DFT results

[rev-vdW-DF2] dehydrated amorphous SiO2 with strained, exposed Si and a free OH density of 1.4 nm⁻², band of the rock of CH3 bonded to Si (mixed with the antisymmetric Si-C stretch of CH3 bonded to Si; the 3rd highest in wavenumber of 3 such; 3 modes per cell) at the reacting site after the step O-H* + SiMe3(NMe2) → O-SiMe3* + HNMe2, 1.5 nm² cell (remark: such values missed their lab check in r2SCAN+rVV10; one small patch, and a learned potential made the glass; the product may have lower forms): intensity-weighted mean harmonic frequency = 672 cm⁻¹
[DFT-PBEsol] otherwise H-covered Si(001)-2×1, band of the symmetric Si-H stretch of SiH3 bonded to Ge (one mode per cell) at the reacting site after the step SiH3Cl(g) → SiH3* + Cl* (at the two atoms of one dimer (bare Ge and bare Ge)), 2.4 nm² cell (remark: the product may have lower forms): harmonic frequency = 2137 cm⁻¹